Simulation summary

We ran r²SCAN on Hf₃Nb₂Ge₃ (P6₃/mcm) and found that its magnetic moment is 0.00 μB per atom. When MnCoIrSi (P4/nmm) is calculated with r²SCAN, the magnetic moment is 1.25 μB per atom. We ran r2SCANh on SrFe₄O₇ (P-31c) and found that its magnetic moment is 0.00 μB per atom. When Co₂Ni₆Cu₂H₅ (P-3m1) is calculated with r²SCAN (remark: the magnetic order is undecided), the magnetic moment is 0.00 μB per atom. When LaCu₃O₆ (Cccm) is calculated with r²SCAN, the magnetic moment is 0.00 μB per atom. We ran r2SCAN+rVV10 on Sn₃Bi₂ (R-3m) and found that its magnetic moment is 0.00 μB per atom. We ran r²SCAN on La2MgSnO6 (P21/c) and found that its magnetic moment is 0.00 μB per atom. We ran r²SCAN on Ga3Ge2 (C2/m) and found that its magnetic moment is 0.00 μB per atom. When CuGaGeP3 (P1) is calculated with r2SCAN+rVV10, the magnetic moment is 0.00 μB per atom. We ran PBEsol on Co₄Pd₆Pt₄Be (I4/mmm) (remark: the magnetic order is undecided) and found that its magnetic moment is 0.58 μB per atom. We ran r²SCAN on Cu₂HfO₅ (P2₁/m) and found that its magnetic moment is 0.00 μB per atom. When Ca₂Ge₂O₆(O₂) (R3) is calculated with r²SCAN (remark: the magnetic order is undecided), the magnetic moment is 0.08 μB per atom.